monoclinic TaGaSrO5 (C2/c, no. 15), (1 1 0) slab, 10.4 Å thick film
functional: r2SCAN meta-GGA
surface energy σ: 1.0 J/m2

MgAg8In2 (C2/m), (100) surface, 14.3 Å film
functional: SevenNet-0 (machine-learned potential)
surface energy σ: 0.6 J/m2

LuScO3 (Pnma), (100) surface, 8.4 Å film
functional: TM
remark: doubtful: it includes the strain energy of another functional's geometry
surface energy σ: 1.6 J/m2

ullmannite-type IrSbSe (P2_13, no. 198), (0 0 1) slab, 12.4 Å thick film
functional: SevenNet-l3i5 (machine-learned potential)
surface energy σ: 0.7 J/m2